{"formula": "otherwise bare β2(2×4)-reconstructed InAs(001) surface", "case": "reaction C2H5* → H* + C2H4(g) (β-hydride elimination; the group's β H atom goes to a surface As atom that is bonded to its site) at a threefold atom at the trench's edge and the dimer atom that it bears (In-C2H5 and bare As), in-plane supercell area 2.96 nm²", "xc": "r2SCAN+rVV10", "R(H-As) in the transition-state geometry, new bond [Å]": 1.61, "TS bond length of the C–H bond that is cleaved [Å]": 1.75, "R(In-C) in the transition-state geometry, shorter of the two bonds broken [Å]": 2.32, "TS bond length of the longer of the two In–C bonds that are cleaved [Å]": 3.10, "lower bound on the size of the imaginary frequency along the reaction coordinate at the TS [cm-1]": 677}